CdAlCl4 [P-1], scheme: MBD-FI, parts: layers
functional: HSE06+TS (on r2SCAN+D4's structures)
exfoliation energy from HSE06 with the Tkatchenko–Scheffler correction: 10.5 meV/Å²